First-principles data

Calculations on Y6IO12 [R-3] with HSE06 yield a computed bandgap of 1.34 eV.

With GW (G0W0 from r²SCAN), we obtain for Cu3Mg2O6Sb [R-3c] a computed bandgap of 2.63 eV.

In experiments on Sr3Ti2O7 (I4/mmm), the band gap is 3.2 eV (layered perovskite). Calculations on Ruddlesden–Popper Sr3Ti2O7 [I4/mmm] (on the r2SCAN structure) with G0W0 from r²SCAN, plus r²SCAN's shift by spin-orbit coupling yield a computed bandgap of 3.65 eV.

When OsSb2 (Pnnm) is measured, the band gap is 0.2 eV. With revTPSS, we obtain for marcasite-type OsSb2 a computed bandgap of 0.33 eV.

As measured, AgInTe2 (I-42d) has a band gap of 1.0 eV (bulk). With MS2, we obtain for AgInTe2 [I-42d] a computed bandgap of 0.38 eV.

Calculations on F8Na2U [I4/mmm] with GW (G0W0 from r²SCAN) yield a computed bandgap of 6.26 eV.

With HSE06, we obtain for Rb2S6TiU2 [C2/m] a computed bandgap of 0.36 eV.

With GW (G0W0 from r²SCAN), we obtain for Cd2MgO3 [Cmc2_1] a computed bandgap of 2.67 eV.